DFT results

At the ωB97M-V//r²SCAN+rVV10 with a CCSD(T) cluster correction level, the etch step (*O)2Si(OH)2 + HF(g) → (*O)SiF(OH)2 + *OH (HF breaking the Si-O back bond) on SiO$_2$(0001) (α-quartz) with a surface hydroxyl density of 9.7 nm⁻² in the form of geminal silanols (1.44 nm² slab cell) (remark: not checked against measurements) shows an adsorption energy before reaction (negative if bound) of -0.44 eV and a reaction energy with the separated reactants as the zero of energy of 0.10 eV.